Simulation summary

[HISS] monoclinic Al₂Mg₃N₄ in C2/c, monoclinic: HISS-predicted energy gap = 4.99 eV, calculated difference between the lowest direct and fundamental band gaps (E_dir − E_g) in HISS = 0.00 eV